First-principles data

When FeOCl (Pmmn) is calculated with optB88-vdW, the shear modulus of a randomly oriented polycrystal is 25.1 GPa, the effective isotropic Young modulus Y is 62.7 GPa, the ν (polycrystalline) is 0.251, the c11 is 127 GPa, the c12 is 53.9 GPa and the c13 is 17.0 GPa.
We ran rVV10 on K₂SO₄ (Pnma) and found that its formation enthalpy is -1.97 eV/atom. Experiment gives it a formation enthalpy of -1437.8 kJ/mol, or -2.1288 eV/atom (arcanite, 298 K).